- non-crystalline As$_{40}$Ge$_{11}$Te$_{49}$: r2SCAN+rVV10 (remark: a learned potential made the glass; this method failed its lab check; its conductivities tend to be low) κ$_{AF}$ at 100 K 0.123 W/mK, κ$_{AF}$ at 150 K 0.128 W/mK, κ$_{AF}$ at 200 K 0.130 W/mK, κ$_{AF}$ at 250 K 0.131 W/mK, κ$_{AF}$ at 400 K 0.132 W/mK, κ$_{AF}$ at 500 K 0.133 W/mK
- non-crystalline 76.6SiO$_{2}$-17TiO$_{2}$-6.4Al$_{2}$O$_{3}$ (mol%): r2SCAN+rVV10 (remark: a learned potential made the glass; this method failed its lab check; its conductivities tend to be low) κ$_{AF}$ at 600 K 1.09 W/mK
- non-crystalline 66.7In$_{2}$O$_{3}$-33.3ZnO (mol%): r2SCAN+rVV10 (remark: a learned potential made the glass; this method failed its lab check; its conductivities tend to be low) κ$_{AF}$ at 100 K 0.462 W/mK, κ$_{AF}$ at 150 K 0.607 W/mK, κ$_{AF}$ at 200 K 0.706 W/mK, κ$_{AF}$ at 250 K 0.772 W/mK, κ$_{AF}$ at 400 K 0.871 W/mK, κ$_{AF}$ at 500 K 0.899 W/mK
- non-crystalline Hf$_{0.91}$Zr$_{0.09}$O$_{0.878}$N$_{0.748}$: r2SCAN+rVV10 (remark: a learned potential made the glass; this method failed its lab check; its conductivities tend to be low) κ$_{AF}$ at 600 K 0.970 W/mK
- amorphous As28Ga12Ge11Se49: r2SCAN+rVV10 (remark: a learned potential made the glass; this method failed its lab check; its conductivities tend to be low) κ$_{AF}$ at 600 K 0.183 W/mK
- amorphous Hf48Al25La16Ti11 oxide: r2SCAN+rVV10 (remark: a learned potential made the glass; this method failed its lab check; its conductivities tend to be low) κ$_{AF}$ at 600 K 0.940 W/mK
- non-crystalline Al$_{0.8}$Ca$_{0.2}$O$_{1.298}$N$_{0.068}$: r2SCAN+rVV10 (remark: a learned potential made the glass; this method failed its lab check; its conductivities tend to be low) κ$_{AF}$ at 600 K 1.52 W/mK
- non-crystalline Si$_{95}$H$_{5}$ (ρ = 2.404 g/cm³): r2SCAN+rVV10 (remark: a learned potential made the glass; this method failed its lab check; its conductivities tend to be low) κ$_{AF}$ at 600 K 0.831 W/mK
- non-crystalline 71SnO$_{2}$-18.3Ga$_{2}$O$_{3}$-10.7WO$_{3}$ (mol%): r2SCAN+rVV10 (remark: a learned potential made the glass; this method failed its lab check; its conductivities tend to be low) κ$_{AF}$ at 600 K 0.916 W/mK
- non-crystalline As$_{24}$Te$_{76}$: r2SCAN+rVV10 (remark: a learned potential made the glass; this method failed its lab check; its conductivities tend to be low) κ$_{AF}$ at 100 K 0.125 W/mK, κ$_{AF}$ at 150 K 0.129 W/mK, κ$_{AF}$ at 200 K 0.131 W/mK, κ$_{AF}$ at 250 K 0.132 W/mK, κ$_{AF}$ at 400 K 0.132 W/mK, κ$_{AF}$ at 500 K 0.133 W/mK
- amorphous Si57N43 at 2.510 g/cm³: r2SCAN+rVV10 (remark: a learned potential made the glass; this method failed its lab check; its conductivities tend to be low) κ$_{AF}$ at 100 K 0.423 W/mK, κ$_{AF}$ at 150 K 0.637 W/mK, κ$_{AF}$ at 200 K 0.786 W/mK, κ$_{AF}$ at 250 K 0.887 W/mK, κ$_{AF}$ at 400 K 1.05 W/mK, κ$_{AF}$ at 500 K 1.10 W/mK
- non-crystalline Ge$_{25}$Sb$_{14}$Se$_{55}$Te$_{6}$: r2SCAN+rVV10 (remark: a learned potential made the glass; this method failed its lab check; its conductivities tend to be low) κ$_{AF}$ at 100 K 0.141 W/mK, κ$_{AF}$ at 150 K 0.150 W/mK, κ$_{AF}$ at 200 K 0.153 W/mK, κ$_{AF}$ at 250 K 0.155 W/mK, κ$_{AF}$ at 400 K 0.157 W/mK, κ$_{AF}$ at 500 K 0.157 W/mK
- amorphous Nb53Ba27Si20 oxide: r2SCAN+rVV10 (remark: a learned potential made the glass; this method failed its lab check; its conductivities tend to be low) κ$_{AF}$ at 100 K 0.322 W/mK, κ$_{AF}$ at 150 K 0.416 W/mK, κ$_{AF}$ at 200 K 0.480 W/mK, κ$_{AF}$ at 250 K 0.528 W/mK, κ$_{AF}$ at 400 K 0.609 W/mK, κ$_{AF}$ at 500 K 0.636 W/mK
- non-crystalline 80SiO$_{2}$-20TiO$_{2}$ (mol%): r2SCAN+rVV10 (remark: a learned potential made the glass; the cells have voids; this method failed its lab check; its conductivities tend to be low) κ$_{AF}$ at 600 K 1.10 W/mK
- non-crystalline 37.1Al$_{2}$O$_{3}$-48.5SiO$_{2}$-14.4P$_{2}$O$_{5}$ (mol%): r2SCAN+rVV10 (remark: a learned potential made the glass; this method failed its lab check; its conductivities tend to be low) κ$_{AF}$ at 600 K 1.16 W/mK
- non-crystalline C$_{70}$H$_{30}$ (ρ = 2.146 g/cm³): r2SCAN+rVV10 (remark: a learned potential made the glass; this method failed its lab check; its conductivities tend to be low) κ$_{AF}$ at 100 K 0.387 W/mK, κ$_{AF}$ at 150 K 0.665 W/mK, κ$_{AF}$ at 200 K 0.926 W/mK, κ$_{AF}$ at 250 K 1.15 W/mK, κ$_{AF}$ at 400 K 1.64 W/mK, κ$_{AF}$ at 500 K 1.83 W/mK
- non-crystalline Si$_{58}$C$_{19}$H$_{16}$O$_{7}$ (ρ = 2.292 g/cm³): r2SCAN+rVV10 (remark: a learned potential made the glass; this method failed its lab check; its conductivities tend to be low) κ$_{AF}$ at 100 K 0.339 W/mK, κ$_{AF}$ at 150 K 0.478 W/mK, κ$_{AF}$ at 200 K 0.567 W/mK, κ$_{AF}$ at 250 K 0.625 W/mK, κ$_{AF}$ at 400 K 0.712 W/mK, κ$_{AF}$ at 500 K 0.738 W/mK
- non-crystalline As$_{29}$Se$_{71}$: r2SCAN+rVV10 (remark: a learned potential made the glass; this method failed its lab check; its conductivities tend to be low) κ$_{AF}$ at 600 K 0.146 W/mK
- non-crystalline 90.7TiO$_{2}$-9.3Ta$_{2}$O$_{5}$ (mol%): r2SCAN+rVV10 (remark: a learned potential made the glass; this method failed its lab check; its conductivities tend to be low) κ$_{AF}$ at 100 K 0.468 W/mK, κ$_{AF}$ at 150 K 0.694 W/mK, κ$_{AF}$ at 200 K 0.863 W/mK, κ$_{AF}$ at 250 K 0.985 W/mK, κ$_{AF}$ at 400 K 1.19 W/mK, κ$_{AF}$ at 500 K 1.25 W/mK
- non-crystalline 94SiO$_{2}$-6CaO (mol%): r2SCAN+rVV10 (remark: a learned potential made the glass; this method failed its lab check; its conductivities tend to be low) κ$_{AF}$ at 100 K 0.462 W/mK, κ$_{AF}$ at 150 K 0.643 W/mK, κ$_{AF}$ at 200 K 0.770 W/mK, κ$_{AF}$ at 250 K 0.862 W/mK, κ$_{AF}$ at 400 K 1.03 W/mK, κ$_{AF}$ at 500 K 1.09 W/mK
- amorphous H49C40B11 at 1.324 g/cm³: r2SCAN+rVV10 (remark: a learned potential made the glass; this method failed its lab check; its conductivities tend to be low) κ$_{AF}$ at 600 K 0.732 W/mK
- amorphous As45Se55: r2SCAN+rVV10 (remark: a learned potential made the glass; this method failed its lab check; its conductivities tend to be low) κ$_{AF}$ at 100 K 0.136 W/mK, κ$_{AF}$ at 150 K 0.146 W/mK, κ$_{AF}$ at 200 K 0.150 W/mK, κ$_{AF}$ at 250 K 0.152 W/mK, κ$_{AF}$ at 400 K 0.155 W/mK, κ$_{AF}$ at 500 K 0.155 W/mK
- non-crystalline 47.5ZrO$_{2}$-42TiO$_{2}$-10.5Nb$_{2}$O$_{5}$ (mol%): r2SCAN+rVV10 (remark: a learned potential made the glass; this method failed its lab check; its conductivities tend to be low) κ$_{AF}$ at 600 K 1.22 W/mK
- non-crystalline 57.3Ta$_{2}$O$_{5}$-38.7SiO$_{2}$-4Al$_{2}$O$_{3}$ (mol%): r2SCAN+rVV10 (remark: a learned potential made the glass; this method failed its lab check; its conductivities tend to be low) κ$_{AF}$ at 100 K 0.309 W/mK, κ$_{AF}$ at 150 K 0.412 W/mK, κ$_{AF}$ at 200 K 0.486 W/mK, κ$_{AF}$ at 250 K 0.541 W/mK, κ$_{AF}$ at 400 K 0.644 W/mK, κ$_{AF}$ at 500 K 0.681 W/mK